Calculated properties

gas-phase formation of WOCl2I2 and HCl from WOCl3I and HI by protonolysis / CCSD(T)//ωB97X-D3(BJ) (remark: the same calculation in ωB97M-V missed its lab check on activation energies; its basis overbinds saddles with such heavy atoms, so the barrier is probably too low) / H(TS) − H(separated reactants) at 298 K on the singlet (S = 0) surface: 39.1 kJ mol⁻¹